Simulation summary

V_O + 2 F near the a-ZrO2/a-Al2O3 interface, 0.1 Å into the a-Al2O3 from interface 1 by HISS (remark: one site in one model; a nearby site is lower; a lower state of another sort isn't counted; includes a wider rearrangement of the stack; involves a charge at which the stack's own anions bond to each other; its depth differs with its charge; the same calculation in HSE06 missed its lab check) -> trap energy ET − EV for the +2/0 transition, with respect to the a-ZrO2 valence band 1.28 eV